We ran r²SCAN+rVV10 on Li4AgI5 (I-4) and found that its magnetic moment per atom is 0.00 μ_B/atom.